NH/TiN(111) (1 ML, bulk-continuation N sites), Al atom (in C2H6Al; bonded to 2 C, and to 2 N of the surface) of the adsorbed product of the step N-H* + AlMe3 → N-AlMe2* + CH4, 1.08 nm⁻² coverage by r2SCAN+rVV10 (remark: an idealized termination; the product may have lower forms) -> shortest bond length Al-C 2.00 Å, longest bond length Al-C 2.01 Å, shortest bond length Al-N (to the surface) 1.91 Å, longest bond length Al-N (to the surface) 2.03 Å, height above the adsorbate-free surface's top heavy atom 1.5 Å
pristine monoclinic HfO2(001), Al atom (in C4H10Al; bonded to 2 C, and to 2 O of the surface) of reacted AlEt3 (split into C4H10Al (on Hf and O) and C2H5 (on Hf)), 0.95 nm⁻² coverage by r2SCAN+rVV10 (remark: the surface is metastable, as it has a lower form; other products may be lower) -> shortest bond length Al-C 1.96 Å, longest bond length Al-C 2.04 Å, shortest bond length Al-O (to the surface) 1.79 Å, longest bond length Al-O (to the surface) 1.83 Å, height above the adsorbate-free surface's top heavy atom 1.3 Å
Al2O3(1-102) (α phase, hydroxylated, terminal OH: 4.1 nm⁻², bridging OH: 4.1 nm⁻²), Al atom (in C2H6Al; bonded to 2 C, and to 2 O of the surface) of reacted AlMe3 (split into C2H6Al (on Al and O) and CH3 (on Al)), 0.82 nm⁻² coverage by r2SCAN+rVV10 (remark: other products may be lower) -> shortest bond length Al-C 1.95 Å, longest bond length Al-C 2.02 Å, shortest bond length Al-O (to the surface) 1.83 Å, longest bond length Al-O (to the surface) 1.87 Å, height above the adsorbate-free surface's top heavy atom 0.3 Å
surface of dried amorphous SiO2, with exposed Si atoms under strain and 1.4 free OH per square nanometre, Al atom (bonded to 3 C, and to O of the surface) of intact adsorbed AlEt3, 0.69 nm⁻² coverage by r2SCAN+rVV10 (remark: one small patch, and a learned potential made the glass; the surface is metastable, as it has a lower form; at best metastable, as a reacted form is lower) -> shortest bond length Al-C 1.98 Å, longest bond length Al-C 1.99 Å, bond length Al-O (to the surface) 2.05 Å, height above the adsorbate-free surface's top heavy atom 0.9 Å